DFT-PBEsol run on Ra2AsI (R-3m), -3% uniaxial strain along [11-20] (remark: doubtful) finished: ε∞ (isotropic average) = 6.395, orientationally averaged refractive index in the long-wavelength limit = 2.529
DFT-HSE06 run on Ta3Ag2 intermetallic (Fmmm) finished: N(E) within ~0.4 eV of EF = 0.482 states/eV per atom, maximum phonon frequency at Γ (simulation cell) = 188.4 cm-1